Simulation summary

Ge2ZrF8 (space group C2/m), Cl incorporated on the F sublattice (site 3 of 3), substituted fraction x = 1/32; DFT-HSE06 (remark: doubtful: it includes the strain energy of another functional's geometry); substitution energy: 2.19 eV
Y3InO (space group P63/mmc), Se substituting for O, 1 in 6; MACE-MPA-0 (machine-learned potential); substitution energy: 4.37 eV
Bi5SbSe2Te7 (space group P1), Br incorporated on the Se sublattice (next to 6 Bi), substituted fraction x = 1/4; HSE06+D3(BJ) (remark: doubtful); substitution energy: 0.09 eV
Cu2Cr3TaS8 (space group R-3m), Cd substituting for Cr, 1 in 6; BEEF-vdW (remark: not the ground state; doubtful: it includes the strain energy of another functional's geometry); substitution energy: 1.71 eV
gamma′-Co3Ta, Pd incorporated on the Ta sublattice, substituted fraction x = 1/8; DFT (LDA) (remark: doubtful: it includes the strain energy of another functional's geometry); substitution energy: 3.19 eV
ordered Hf0.875Ti0.125C (space group R-3m), W incorporated on the Hf sublattice (site 2 of 4), substituted fraction x = 1/21; SG4 (remark: doubtful: it includes the strain energy of another functional's geometry); substitution energy: 1.61 eV
Sc-Ga compound Sc5Ga3 (space group C2/m), In incorporated on the Ga sublattice (site 2 of 2), substituted fraction x = 1/12; DFT-r2SCAN; substitution energy: 0.47 eV
Al3N2As (space group P63mc), Mg incorporated on the Al sublattice (next to 4 N), substituted fraction x = 1/24; DFT-HSE06; substitution energy: -0.86 eV
Heusler AlCo2Nb (space group Fm-3m), Sc incorporated on the Nb sublattice, substituted fraction x = 1/8; DFT-r2SCAN; substitution energy: -0.04 eV
MnCo2Si (space group P4/mmm), Al substituting for Si, 1 in 8; r2SCAN+rVV10; substitution energy: 0.13 eV
La-Pt-Sn compound LaPtSn (space group P31m), Al incorporated on the Sn sublattice, substituted fraction x = 1/9; PET-OMat-S (machine-learned potential); substitution energy: -0.04 eV
Mg2Zn5S6Se (space group R3m), Cu substituting for Zn (site 5 of 5), 1 in 15; MACE-MPA-0 (machine-learned potential); substitution energy: 1.58 eV
La-Au-Ag compound La4Au3Ag (space group Pm), Ba incorporated on the La sublattice (site 4 of 4), substituted fraction x = 1/16; MACE-MPA-0 (machine-learned potential); substitution energy: 0.48 eV
Sr5Pt2Sn (space group Fmmm), Ag substituting for Pt, 1 in 8; DFT-r2SCAN; substitution energy: 1.64 eV
Ga7As4Sb3 (space group P1), Ge incorporated on the Sb sublattice (site 1 of 3), substituted fraction x = 1/6; DFT-r2SCAN (remark: doubtful); substitution energy: 0.62 eV
K2NaZnF6 (potassium sodium zinc fluoride) (space group I4/m), Sr incorporated on the K sublattice, substituted fraction x = 1/6; SG4 (remark: doubtful: it includes the strain energy of another functional's geometry); substitution energy: -5.76 eV
BaPd2Al3 (space group Cmcm), Ag substituting for Pd, 1 in 8; mBEEF (remark: doubtful: it includes the strain energy of another functional's geometry); substitution energy: 1.55 eV
InNbO4 (space group C2/m), Pb substituting for In, 1 in 6; r2SCAN+rVV10 (remark: doubtful: it includes the strain energy of another functional's geometry); substitution energy: 2.91 eV
FeNbGe2 (iron niobium germanide) (space group P4/nmm), Mo incorporated on the Nb sublattice, substituted fraction x = 1/8; r2SCAN+rVV10 (remark: doubtful: it includes the strain energy of another functional's geometry); substitution energy: 1.14 eV
Ga2S2Se (space group I41md), Al incorporated on the Ga sublattice, substituted fraction x = 1/12; DFT-HSE06 (remark: doubtful: it includes the strain energy of another functional's geometry); substitution energy: -0.92 eV
In6PAs2Sb3 (space group P3m1), Ge substituting for As (site 2 of 2), 1 in 6; optB88-vdW; substitution energy: 0.88 eV
NiAs-type AlP (space group P63/mmc), Si substituting for P, 1 in 24; DFT-HSE06 (remark: doubtful: it includes the strain energy of another functional's geometry); substitution energy: 2.16 eV
MgZn2O3 (space group P21/m), Cd substituting for Zn (site 2 of 2), 1 in 8; DFT-PBEsol; substitution energy: 1.18 eV
MgPb4S5 (magnesium lead sulfide) (space group C2/m), Al incorporated on the Pb sublattice (site 1 of 2), substituted fraction x = 1/12; DFT-PBEsol; substitution energy: -0.18 eV